Simulation summary

Ru(0001)/MgAl$_{2}$O$_{4}$(001) by r2SCAN+rVV10 -> spacing 2.36 Å
CoAl(110)/tetragonal zirconia-type ZrO$_{2}$(101) by r2SCAN+rVV10 -> spacing 1.50 Å
Ir(001)/HfSiO$_{4}$(100) by r2SCAN+rVV10 -> spacing 1.93 Å
V(110)/corundum-type Al$_{2}$O$_{3}$(11$\bar{2}$0) by r2SCAN+rVV10 -> spacing 1.51 Å
Au(001)/La-terminated La$_{2}$SiO$_{5}$(010) by r2SCAN+rVV10 -> spacing 2.30 Å
Ag(111)/YF$_{3}$(111) by r2SCAN+rVV10 -> spacing 2.18 Å
In(101)/NaF(110) by r2SCAN+rVV10 -> spacing 2.76 Å
Ru(0001) on SnO2(101) (rutile structure) by r2SCAN+rVV10 -> spacing 1.78 Å
Ag(001)/LiNbO$_{3}$(11$\bar{2}$0) by r2SCAN+rVV10 -> spacing 2.14 Å
Ni(111)/KBr(001) by r2SCAN+rVV10 -> spacing 2.79 Å
Au(111) on MgCO3(10−14) (calcite structure) by r2SCAN+rVV10 -> spacing 2.67 Å
Sn(100)/SnO$_{2}$(100) by r2SCAN+rVV10 -> spacing 2.17 Å
Zr(0001)/TiSi(110) by r2SCAN+rVV10 -> spacing 1.39 Å
Co(0001)/C49-type TiSi$_{2}$(010) by r2SCAN+rVV10 -> spacing 1.80 Å
Fe(110)/YTaO$_{4}$(010) by r2SCAN+rVV10 -> spacing 1.73 Å
Cu(111)/Ta$_{2}$O$_{5}$(111) by r2SCAN+rVV10 -> spacing 1.67 Å
Ir(111)/B-terminated AlB$_{2}$(0001) by r2SCAN+rVV10 -> spacing 1.90 Å
Y(0001) on TaN(001) (rock salt structure) by r2SCAN+rVV10 -> spacing 2.29 Å
Pd(001)/Na$_{2}$O(111) by r2SCAN+rVV10 -> spacing 2.59 Å
Ni(001)/LiYF$_{4}$(112) by r2SCAN+rVV10 -> spacing 1.96 Å
Fe(110) on LiGaO2(010) (β-NaFeO2 structure) by r2SCAN+rVV10 -> spacing 1.38 Å
Mo(110)/La$_{2}$SiO$_{5}$(100) by r2SCAN+rVV10 -> spacing 2.03 Å
Co(0001) on Li3PO4(010) (lithiophosphate structure) by r2SCAN+rVV10 -> spacing 2.43 Å
W(110)/baddeleyite-type HfO$_{2}$(001) by r2SCAN+rVV10 -> spacing 1.47 Å
Co(0001) on GaN(10−10) (wurtzite structure) by r2SCAN+rVV10 -> spacing 1.92 Å
Ni(001)/Pd$_{2}$Si(11$\bar{2}$1) by r2SCAN+rVV10 -> spacing 1.57 Å
Ag(001)/Li$_{2}$SiO$_{3}$(100) by r2SCAN+rVV10 -> spacing 2.52 Å
Ni(111)/polar orthorhombic hafnia-type HfO$_{2}$(210) by r2SCAN+rVV10 -> spacing 1.61 Å
Ni(111)/BeO(11$\bar{2}$0) by r2SCAN+rVV10 -> spacing 2.08 Å
Ir(001) on C(110) (diamond structure) by r2SCAN+rVV10 -> spacing 1.84 Å
Na(110)/polar orthorhombic hafnia-type HfO$_{2}$(210) by r2SCAN+rVV10 -> spacing 1.73 Å
Bi(0001)/BeAl$_{2}$O$_{4}$(101) by r2SCAN+rVV10 -> spacing 2.01 Å